With r2SCAN+rVV10, we obtain for PH₃ adsorbed on a bare NiSi(010) slab, Pnma convention with the shortest lattice constant along b (coverage 0.89 per nm², intact) (remark: the thin slab distorts; the surface is metastable, as it has a lower form; at best metastable, as a reacted form is lower in r2SCAN+rVV10) a shortest interfacial P-Ni bond, adsorbate P to substrate Ni of 2.18 Å and a largest change in phosphorus-hydrogen bond length on adsorption of -0.007 Å. Calculations on a vacancy of O next to interstitial H in InGaZnO4 (P2/m) (with its cations ordered, on the O site with 3 In + 1 Zn neighbours at a mean 2.12 Å, net spin 1 μB at charge +2 and 0 μB at charge +1, in a metastable form at charge +1) with DD-r2SCAN (remark: one charge is never the lowest (negative U); the pair isn't bound at some charges; one vibration describes it poorly; such barriers missed their lab check, and real ones can be far lower) yield a Marcus activation energy for electron capture by the defect in charge state +2 of 0.00 eV, a classical thermal barrier for hole capture from the 1D configuration-coordinate model, starting charge state +1 of 0.75 eV and a Marcus-theory energy barrier to hole capture, initial charge +1 of 0.66 eV. With RPBE//rev-vdW-DF2, we obtain for H adatom layer on RuAl(110) terminated by both Al and Ru atoms (1.01 nm² cell) (remark: not checked against measurements) a mean reaction energy per adsorbate for forming the adlayer from H₂(g), at 15.8 nm⁻² of -0.40 eV, a mean reaction energy per adsorbate for forming the adlayer from H₂(g), at 17.8 nm⁻² of -0.37 eV, a mean reaction energy per adsorbate for forming the adlayer from H₂(g), at 21.7 nm⁻² of -0.33 eV and a mean reaction energy per adsorbate for forming the adlayer from H₂(g), at 23.7 nm⁻² of -0.30 eV. Calculations on bulk InAs (F-43m) in which 3.7% of the indium sites are occupied by silicon (impurity density 6.6×10²⁰ cm⁻³) (periodic array of neutral dopants, at the undoped r2SCAN+rVV10 lattice, no spin-orbit coupling) with TASK on r2SCAN geometries (remark: the same calculation in HSE06 missed its lab check) yield a computed change in E_g with doping (host-like valence edge to host-like conduction edge) of -0.130 eV. With hybrid DFT (HSE06), we obtain for calcium- and tantalum-codoped wurtzite AlN, with 8.33% and 4.17% of cation sites occupied, respectively (stress-free, one quasi-random Al42Ca4Ta2N48 cell, single domain) (remark: the same calculation in r2SCAN+rVV10 missed its lab check) a piezoelectric coefficient d33 of 8.2 pm/V, a piezoelectric coefficient d31 of -3.2 pm/V, a piezoelectric coefficient d15 of -3.1 pm/V and a d33,f (clamped film, along c) of 5.67 pm/V. With r2SCAN+rVV10, we obtain for zinc blende ZnO with Be on 16.7% of the cation sites (stress-free, one quasi-random Zn40Be8O48 cell) (remark: not checked against measurements) a relative energy with respect to the wurtzite phase of 12.9 meV per formula unit. With HSE06 (relaxed in HSE06), we obtain for the H2O/2OH defect from one additional water molecule in amorphous In-Ga-Zn-O (cation composition 1:3:2) (at a site beside a void where it rests at charge 0 as two hydroxyls, with O bonded to Zn at 2.09 Å, In at 2.27 Å, In at 2.31 Å, and O bonded to Ga at 2.00 Å, Ga at 2.05 Å) (remark: a learned potential made the glass; not checked against measurements, and a related check on crystals missed; one site in one model) an E(2 OH) − E(intact molecule) of -0.09 eV. Calculations on aqueous Si-Br bond hydrolysis in the halogen-etched Si model cluster SiH₂(SiH₃)-Br (3 further explicit waters, in pure water, associative path) with ωB97M-V/SMD//B3LYP-D4 (remark: this method missed its lab check; the change with temperature is unreliable; rough, as its top isn't a saddle) yield a Gibbs free energy barrier at 80 °C (largest rise from the reactants or any preceding minimum) of 32.1 kJ/mol, a log10 k (Eyring, per bond, k in s⁻¹, 80 °C, pure water) of 8.1, a Gibbs free energy barrier at 160 °C (largest rise from the reactants or any preceding minimum) of 43.1 kJ/mol and a log10 k (Eyring, per bond, k in s⁻¹, 160 °C, pure water) of 7.8. Calculations on the gas-phase ion-pair formation e⁻ + TaCl3(OEt) → TaCl2(OEt)⁺ + Cl⁻ + e⁻ with B2GP-PLYP-D3(BJ)//ωB97X-D3(BJ) (remark: not checked against measurements) yield a 0 K thermochemical limit for the reaction of 7.50 eV. With HSE06 on r2SCAN geometries, we obtain for a Ga atom (bonded to 4 O; 2.44 Å from the defect) at interstitial H (charge +1; as a hydroxyl; nearest metals Ga at 2.3 Å, Ga at 2.4 Å, Ga at 2.4 Å, Ga at 2.8 Å and Ga at 3.0 Å) in amorphous Ga₂O₃ (a-Ga₂O₃) (remark: such values missed their lab check; a learned potential made the glass) a ⁷¹Ga quadrupole coupling C_Q (eQV_zz/h) of -17.4 MHz. Calculations on SiH₄ on the fluorinated (111) surface of bixbyite Y₂O₃ carrying 3.1 bridging F atoms per nm² (coverage 0.52 per nm², intact) with RPA+rSE@PBEsol//r2SCAN+rVV10 (remark: not checked against measurements) yield an energy of adsorption, negative when adsorption is favorable of -0.58 eV. With r2SCAN+rVV10, we obtain for the reaction O-H* + Hf(MeCp)2Me(OMe) → O-Hf(MeCp)2(OMe)* + CH4 (Hf(MeCp)2Me(OMe) = methoxo(methyl)bis(methylcyclopentadienyl)hafnium) at a full inhibitor layer of trimethoxy(propyl)silane (bound by Si(nPr)(OMe)3 + H* → SiC5H13O2* + CH4O; 2.8 per nm²), less one molecule per cell, on non-crystalline SiO₂ with 4.1 surface OH groups per square nanometer (1.45 nm² cell) (remark: not checked against measurements; one patch of a glass that a learned potential made; the separated products may be too high; the slab has a lower form) a reaction energy to the fully separated products, referenced to the separated reactants of -1.73 eV. Calculations on an In atom (neighbours O at 2.08, 2.14, 2.16, 2.17 and 2.19 Å; H at 2.43 Å; nearest metal Zn at 3.05 Å; 2.43 Å from the defect) at interstitial H (charge 0; as H on metal; nearest metals Zn at 1.7 Å, Zn at 1.8 Å, In at 2.4 Å, Zn at 3.2 Å and In at 3.3 Å) in amorphous In-Zn-O with In:Zn = 1:1 with LAK on r2SCAN geometries (remark: a learned potential made the glass; the structure isn't a minimum in HSE06; this form is never the stable one in HSE06) yield a s-projected atomic spin population (PAW sphere) of -0.002 electrons, a p spin population ρ_p inside the atom's PAW sphere of -0.002 electrons and a n_d↑ − n_d↓ in the atom's PAW sphere of 0.002 electrons. Calculations on the first transition state in the aqueous cleavage of the Si-O bond of Si(OH)2-O in the ring Si(OH)2O(Si(OH)2O) (a cluster model of strained SiO2) by OH⁻ (3 further explicit waters, etchant at 1 mol/L, associative path; at this point: Si-O forms and 2 H transfers) with ωB97M-V/SMD//B3LYP-D4 yield a Wiberg bond index (WBI) for the Si-O bond to the departing group of 0.52, a q_IAO(central Si) of 1.85 e, an IAO charge q(O) of the leaving atom of -1.08 e and a Wiberg bond order (WBO) of the forming silicon–oxygen bond of 0.37. Calculations on a neutral Al atom interacting with a neutral Se atom in vacuum (lowest electronic state found, spin-unrestricted) with scalar-relativistic r2SCAN yield a ⟨S²⟩ value at R = 1.2 Å of 0.76, a ⟨S²⟩ value at R = 1.3 Å of 0.76, a ⟨S²⟩ value at R = 1.4 Å of 0.75, a ⟨S²⟩ value at R = 1.5 Å of 0.75, a ⟨S²⟩ value at R = 1.6 Å of 0.76 and a ⟨S²⟩ value at R = 1.8 Å of 0.76. Calculations on the elementary step H₂O* → OH* + H* on O-covered Ru(0001) with 11.8 preadsorbed O atoms per nm² (1.02 nm² cell) with harmonic transition-state theory on optB88-vdW//rev-vdW-DF2 (remark: the same calculation in rev-vdW-DF2 missed its lab check on clean surfaces' barriers) yield a log10 of the reverse reaction rate per site in s⁻¹ at unit coverages and 300 °C of 9.4 and a log10 of the reactive sticking coefficient at 300 °C, neglecting site blocking by the layer of -5.9. With LAK on r2SCAN geometries, we obtain for Al-doped 4H-SiC (P6₃mc, 3.0×10²¹ cm⁻³, 6.25% of C sites substituted) (periodic array of neutral dopants, site beside 4 Si (hexagonal), at the undoped r2SCAN lattice, site symmetry 3m, no spin-orbit coupling) (remark: not checked against measurements; another form is close in energy, and other methods may prefer it) a computed mean energy of the third-lowest minority-spin impurity band in the gap (above the valence band edge) of 2.42 eV, a computed bottom of the third-lowest minority-spin impurity band in the gap (above the valence band edge) of 1.47 eV, a computed top of the third-lowest minority-spin impurity band in the gap (above the valence band edge) of 3.15 eV, a filling of the third-lowest minority-spin impurity band in the gap of 41 %, a share on Al of the third-lowest minority-spin impurity band in the gap of 25 % and a share on Al's neighbors of the third-lowest minority-spin impurity band in the gap of 39 %. With DFT (r2SCAN), we obtain for Si at the Rh(111)/TiN(111) coincidence interface with Ti-terminated TiN (substituting for Rh 1.2 Å from the interface plane, one solute atom per 1.00 nm², matched at 16:13 surface cells, rotated by 13.9°, TiN strained by -0.4% and -0.4%) (remark: not checked against measurements; an idealized interface, with no sites tried inside the TiN) an E_seg vs. substitutional solute in bulk Rh (E_seg < 0: segregation favored) of 0.19 eV. Calculations on the reaction Al(CH3)(Cp)* → Al(CH3)* + (Cp)* on Al-terminated θ-CuAl2(001) with harmonic transition-state theory on r2SCAN+rVV10//rev-vdW-DF2 (remark: the same calculation in rev-vdW-DF2 missed its lab check on barriers) yield a log10 of the reverse reaction rate per site in s⁻¹ at unit coverages and 300 °C of 8.8. Calculations on C₂Cl₅La₄ (Immm, orthorhombic) (r2SCAN structure, axes a < b < c) with HSE06 + Boltzmann transport with a constant mean free path (remark: the same calculation in r2SCAN missed its lab check; without dispersion, so weakly bound layers or chains may lie too far apart; a component's sign depends on the scattering that is assumed; may not be converged; so anisotropic that a polycrystal's value can lie far from the mean; numerically unsure, as it hardly conducts in one direction) yield a weak-field ordinary Hall coefficient at 295 K with the magnetic field along the a axis of 41.3 ×10⁻¹⁰ m³/C, an initial slope dρ_H/dB of the ordinary Hall resistivity for B ∥ b at 295 K (negative if electron-like) of -34.9 ×10⁻¹⁰ m³/C, a weak-field ordinary Hall constant at 295 K for a c-axis field (positive if hole-like) of -13.2 ×10⁻¹⁰ m³/C and a direction-averaged initial slope dρ_H/dB of the ordinary Hall resistivity at 295 K (negative if electron-like) of -2.25 ×10⁻¹⁰ m³/C. With r2SCAN on HSE06 geometries, we obtain for In at the Al position in α-aluminium oxide (R-3c, rhombohedral) (charge -1, spin 1/2, about C3 symmetry, nucleus: Al with 6 O at 1.82 to 1.99 Å, 3.74 Å from the atom with the most spin, mean of 3 alike) (remark: this charge is never the stable one) a ²⁷Al quadrupolar coupling constant of -3.44 MHz and a spin-up minus spin-down electron count in the atom's Voronoi cell of 0.001 electrons. Calculations on COS on mono-H-terminated Si(100)-(2×1), both dimer atoms carrying one H each (coverage 0.85 per nm², intact) with HSE06-D3//r2SCAN+rVV10 (remark: not checked against measurements; at best metastable, as a reacted form is lower in r2SCAN+rVV10) yield an energy of adsorption, negative when adsorption is favorable of -0.24 eV. With rev-vdW-DF2//PBE0-D3(BJ), we obtain for the gas-phase reaction Al(CH3CH(CH3)O)(N(CH3)2)2 → AlH(CH3CH(CH3)O)(N(CH3)2) + CH3NCH2 (remark: the same calculation in ωB97M-V missed its lab check on main-group barriers) an activation enthalpy ΔH‡ at 298 K, one step of 154.5 kJ/mol. Calculations on AlH2Cp adsorbed on Al/Sc-terminated Al3Sc(111) with rev-vdW-DF2 (remark: this method missed its lab check on binding energies; some starts fell apart, so it may be short-lived) yield an adsorption Gibbs free energy ΔG_ads(T, p) at T = 200 °C and p = 10 Pa, harmonic approximation of -0.41 eV, an adsorption Gibbs free energy ΔG_ads(T, p) at T = 300 °C and p = 10 Pa, harmonic approximation of -0.14 eV and an adsorption Gibbs free energy ΔG_ads(T, p) at T = 400 °C and p = 10 Pa, harmonic approximation of 0.13 eV. Calculations on AlMe3 adsorbed on amorphous HfO2 with 6.7 OH per nm² (coverage 0.84 per nm², intact) with ωB97M-V//r2SCAN+rVV10 (remark: not checked against measurements; one small patch, and a learned potential made the glass; counts from the monomer, though the vapour can be largely dimers; a bond of the surface opens) yield an energy of adsorption, negative when adsorption is favorable of -1.65 eV. With r2SCAN+rVV10, we obtain for calcium- and zirconium-codoped wurtzite AlN, with 8.33% and 8.33% of cation sites occupied, respectively ((0001) film at -1% biaxial strain, one quasi-random Al40Ca4Zr4N48 cell) an effective coordination number of N of 3.7 and a mean bond length at N sites of 1.910 Å. With harmonic transition-state theory on rev-vdW-DF2, we obtain for the reaction AlH3(N(CH3)3)* → AlH3* + N(CH3)3* on Al-terminated γ-TiAl(110) (remark: this method missed its lab check on barriers) a log10(k_f/s⁻¹) at 200 °C of 2.7, a log10(k_f/s⁻¹) at 300 °C of 4.5, a log10(k_f/s⁻¹) at 400 °C of 5.8, a log10 of the reverse reaction rate per site in s⁻¹ at unit coverages and 300 °C of 5.6 and a log₁₀ of the surface reaction probability per collision from the gas phase at 300 °C of 0.0. With PBEsol ΔSCF on r2SCAN+rVV10 geometries, we obtain for an N atom (bonded to 3 F, and to Mo of the surface) of intact adsorbed NF3 on bare Mo(110) (coverage 0.89 per nm²) (remark: its lab check passed, but had no case like this; at best metastable, as a reacted form is lower) a N 1s core-level binding energy (CLBE, Fermi-level reference, aligned to one measured peak) of 404.63 eV. Calculations on an O atom (of a hydroxyl; neighbours Zn at 1.92 Å (which has 4 O), Zn at 1.99 Å (5 O); H at 0.964 Å; 0.96 Å from the defect) at interstitial H (charge +1; as a hydroxyl; nearest metals Zn at 2.4 Å, Zn at 2.5 Å, Zn at 2.7 Å, Ga at 3.1 Å and Ga at 3.1 Å) in amorphous InGaZnO_x (In/Ga/Zn molar ratio 1/2/1) (1 eV broadening, energy scale calibrated to ZnO's measured peak) with LAK with a full core hole on r2SCAN geometries (remark: not checked against measurements; a learned potential made the glass) yield an O K-edge absorption intensity at the top of peak 1 of 2 (as a cross section) of 1.18 Mb and a maximum cross-section σ_max of O K-edge absorption peak 2 of 2 of 0.68 Mb. With DFT (r2SCAN), we obtain for O at the Σ9 (114)[1-10] symmetric tilt grain boundary in fcc Ir (substituting on the most open Ir site, one solute atom per 1.25 nm²) (remark: this method missed its lab check; the solute relaxes over 1 Å off that site) an E_seg vs. substitutional solute in bulk Ir (E_seg < 0: segregation favored) of -0.53 eV. Calculations on the [Ge(C₂O₄)(OH)₃(H₂O)]⁻ anion in water (octahedral, singlet, ligand bound by 2 carboxyl O; ligand, in any protonation state: oxalate) with ωB97M-V/SMD//B3LYP-D4 with 12 explicit outer waters yield a sum of IAO charges on the outer-shell water molecules of -0.15 e. Calculations on a neutral N atom interacting with a neutral Bi atom in vacuum (lowest electronic state found) with scalar-relativistic r2SCAN yield a highest occupied orbital eigenvalue ε_H at 1.1 Å of -3.21 eV, a highest occupied orbital eigenvalue ε_H at 1.2 Å of -4.05 eV, a highest occupied orbital eigenvalue ε_H at 1.3 Å of -4.80 eV, a highest occupied orbital eigenvalue ε_H at 1.4 Å of -5.38 eV, a highest occupied orbital eigenvalue ε_H at 1.5 Å of -5.81 eV and a highest occupied orbital eigenvalue ε_H at 1.6 Å of -6.13 eV.